Computed values

ωB97M-V//ωB97X-D3(BJ) run on gas-phase ion-pair formation e⁻ + CH3C≡CH → CH2C≡CH⁺ + H⁻ + e⁻, parent molecule: propyne (remark: not checked against measurements) finished: thermochemical reaction threshold ΔE(0 K) = 11.70 eV
ωB97M-V//ωB97X-D3(BJ) run on gas-phase DEA channel LaBr₂(NH₂) + e⁻ → LaBr₂ + NH₂⁻ (remark: not checked against measurements) finished: thermochemical reaction threshold ΔE(0 K) = 3.68 eV
ωB97M-V//ωB97X-D3(BJ) run on appearance of I⁺ from gaseous CBr₂I under electron impact (co-products: CBr₂ + 2 e⁻) (remark: not checked against measurements) finished: thermochemical reaction threshold ΔE(0 K) = 11.96 eV
ωB97M-V//ωB97X-D3(BJ) run on gas-phase dissociative ionization e⁻ + PdCp(allyl) → Pd(allyl)⁺ + Cp + 2 e⁻ (remark: not checked against measurements) finished: thermochemical reaction threshold ΔE(0 K) = 9.37 eV
PBE0-D3(BJ)//ωB97X-D3(BJ) run on appearance of F⁺ from gaseous WO₂F₂ under electron impact (co-products: WO₂F + 2 e⁻) (remark: not checked against measurements) finished: thermochemical reaction threshold ΔE(0 K) = 23.40 eV
PBE0-D3(BJ)//ωB97X-D3(BJ) run on gas-phase ion-pair process e⁻ + Sn(SiH₃)₄ → Sn(SiH₃)₃⁺ + SiH₃⁻ + e⁻ (remark: not checked against measurements) finished: thermochemical reaction threshold ΔE(0 K) = 8.17 eV
r2SCAN-D4//ωB97X-D3(BJ) run on gas-phase electron-impact dissociative ionization e + InF₃(CO) → InF₃⁺ + CO + 2e (remark: not checked against measurements) finished: thermochemical reaction threshold ΔE(0 K) = 13.08 eV
ωB97M-V//ωB97X-D3(BJ) run on gas-phase ion-pair formation e⁻ + MoCp2Me → MoCp2⁺ + CH3⁻ + e⁻ (remark: not checked against measurements) finished: thermochemical reaction threshold ΔE(0 K) = 7.60 eV
r2SCAN-D4//ωB97X-D3(BJ) run on appearance of O⁺ from gaseous SbO₂(OH) under electron impact (co-products: SbO(OH) + 2 e⁻) (remark: not checked against measurements) finished: thermochemical reaction threshold ΔE(0 K) = 16.04 eV
r2SCAN-D4//ωB97X-D3(BJ) run on the gas-phase dissociative electron attachment e⁻ + TiCp(NH2)2 → TiCp(NH2) + NH2⁻ (remark: not checked against measurements) finished: thermochemical reaction threshold ΔE(0 K) = 3.29 eV
PBE0-D3(BJ)//ωB97X-D3(BJ) run on gas-phase dissociative ionization e⁻ + SiEtF → SiF + C2H5⁺ + 2 e⁻ (remark: not checked against measurements) finished: thermochemical reaction threshold ΔE(0 K) = 11.08 eV
r2SCAN-D4//ωB97X-D3(BJ) run on loss of H⁻ from BH₃(CO) on gas-phase electron attachment to leave neutral BH₂(CO) (remark: not checked against measurements) finished: thermochemical reaction threshold ΔE(0 K) = 2.48 eV
B2GP-PLYP-D3(BJ)//ωB97X-D3(BJ) run on the gas-phase ion-pair formation e⁻ + 4-CF3C6H4NH2 → C7H4F3⁺ (SMILES FC(F)(F)c1cc[c]cc1) + NH2⁻ + e⁻, parent molecule: 4-(trifluoromethyl)aniline (remark: not checked against measurements) finished: thermochemical reaction threshold ΔE(0 K) = 12.50 eV
ωB97M-V//ωB97X-D3(BJ) run on OsS(g) + e⁻ → Os⁻(g) + S(g) (remark: not checked against measurements; includes a large, rough spin-orbit shift) finished: thermochemical reaction threshold ΔE(0 K) = 3.12 eV
CCSD(T)//ωB97X-D3(BJ) run on the gas-phase dissociative electron attachment e⁻ + AlMe2(OMe) → AlMe(OMe)⁻ + CH3 (remark: not checked against measurements) finished: thermochemical reaction threshold ΔE(0 K) = 2.36 eV
r2SCAN-D4//ωB97X-D3(BJ) run on breakup of a free Pd(OH) molecule into atomic palladium and OH⁻ on electron capture (remark: not checked against measurements) finished: thermochemical reaction threshold ΔE(0 K) = 1.00 eV
PBE0-D3(BJ)//ωB97X-D3(BJ) run on gas-phase reaction e + AsH → H⁺ + As + 2e (remark: not checked against measurements) finished: thermochemical reaction threshold ΔE(0 K) = 16.37 eV
PBE0-D3(BJ)//ωB97X-D3(BJ) run on gas-phase electron-impact dissociative ionization TiF(OH)₃ + e⁻ → OH⁺ + TiF(OH)₂ + 2e⁻ (remark: not checked against measurements) finished: thermochemical reaction threshold ΔE(0 K) = 17.36 eV
B2GP-PLYP-D3(BJ)//ωB97X-D3(BJ) run on gas-phase DEA channel Zr(GeH₃)Cl₃ + e⁻ → ZrCl₃ + GeH₃⁻ (remark: not checked against measurements) finished: thermochemical reaction threshold ΔE(0 K) = 0.95 eV
B2GP-PLYP-D3(BJ)//ωB97X-D3(BJ) run on the gas-phase dissociative ionization e⁻ + HfMe2 → HfMe⁺ + CH3 + 2 e⁻ (remark: not checked against measurements; the spin-orbit correction may lower a closed shell slightly too much) finished: thermochemical reaction threshold ΔE(0 K) = 9.40 eV
CCSD(T)//ωB97X-D3(BJ) run on loss of Br⁻ from CClBr₂I on gas-phase electron attachment to leave neutral CClBrI (remark: not checked against measurements) finished: thermochemical reaction threshold ΔE(0 K) = -1.04 eV
ωB97M-V//ωB97X-D3(BJ) run on gas-phase dissociative ionization e⁻ + CF2=CFCH=CH2 → CH2CHCCF2 + F⁺ + 2 e⁻, parent molecule: 1,1,2-trifluoro-1,3-butadiene finished: thermochemical reaction threshold ΔE(0 K) = 22.27 eV
PBE0-D3(BJ)//ωB97X-D3(BJ) run on the gas-phase dissociative ionization e⁻ + Mg(OH)(OEt) → Mg(OH) + OEt⁺ (rearranged) + 2 e⁻ (remark: not checked against measurements) finished: thermochemical reaction threshold ΔE(0 K) = 10.14 eV
CCSD(T)//ωB97X-D3(BJ) run on gas-phase dissociative electron capture by CHF₂OCH₃ producing the rearrangement ion [CH₃OCF₂]⁻ and a free H atom, parent molecule: difluoromethyl methyl ether (remark: not checked against measurements) finished: thermochemical reaction threshold ΔE(0 K) = 0.50 eV
ωB97M-V//ωB97X-D3(BJ) run on gas-phase DEA channel CrO₂Cl(NH₂) + e⁻ → CrO₂Cl + NH₂⁻ (remark: not checked against measurements; unsure, as CCSD(T) disagrees; the double hybrid and the other functionals disagree) finished: thermochemical reaction threshold ΔE(0 K) = 2.03 eV
CCSD(T)//ωB97X-D3(BJ) run on gas-phase DEA reaction AlHBr₂ + e⁻ → AlHBr⁻ + Br (remark: not checked against measurements) finished: thermochemical reaction threshold ΔE(0 K) = 2.57 eV
PBE0-D3(BJ)//ωB97X-D3(BJ) run on gas-phase dissociative ionization e⁻ + Ir(MeCp)(C4H6) → Ir(MeCp) + 1,3-C4H6⁺ + 2 e⁻, ligand: butadiene (remark: not checked against measurements) finished: thermochemical reaction threshold ΔE(0 K) = 13.53 eV
r2SCAN-D4//ωB97X-D3(BJ) run on gas-phase dissociative electron attachment e⁻ + Sb(vinyl)Cl2 → Sb(vinyl)Cl⁻ + Cl (remark: not checked against measurements) finished: thermochemical reaction threshold ΔE(0 K) = 1.77 eV
PBE0-D3(BJ)//ωB97X-D3(BJ) run on the gas-phase dissociative ionization e⁻ + RuO2F → RuOF + O⁺ + 2 e⁻ (remark: not checked against measurements; a ground state's spin is unsure) finished: thermochemical reaction threshold ΔE(0 K) = 18.44 eV
B2GP-PLYP-D3(BJ)//ωB97X-D3(BJ) run on the gas-phase dissociative ionization e⁻ + BH3(SMe2) → BH3 + Me2S⁺ + 2 e⁻ (remark: not checked against measurements) finished: thermochemical reaction threshold ΔE(0 K) = 9.52 eV
CCSD(T)//ωB97X-D3(BJ) run on the gas-phase dissociative ionization e⁻ + GaOI → GaI⁺ + O + 2 e⁻ (remark: not checked against measurements) finished: thermochemical reaction threshold ΔE(0 K) = 12.43 eV
ωB97M-V//ωB97X-D3(BJ) run on gas-phase DEA reaction HfCl₃Br + e⁻ → HfCl₃⁻ + Br (remark: not checked against measurements) finished: thermochemical reaction threshold ΔE(0 K) = 3.11 eV